First-principles data

Ga2InAlO6 (R3) | MACE-MPA-0 (machine-learned potential) | volume per atom: 10 Å3/atom
PbCl2-type thorium disulfide, (001) face, 8.6-Å-thick slab | PBEsol | IP: 6.7 eV
orthorhombic calcium chloride (Pnnm), (010) face, 12.8-Å-thick slab | r2SCAN | calculated E_gap: 5.9 eV; vs expt.: bulk CaCl2 (Pnnm): band gap 10.5 eV (single crystal, XPS and quantum yield)
L10 FeNi (P4/mmm), (110) face, 7.0-Å-thick slab | PBEsol | electron work function: 4.7 eV